Simulation summary

compound  space group  theory  magnetic moment [μB per atom]
ZrBeGe  P63/mmc, #194  r²SCAN  0.0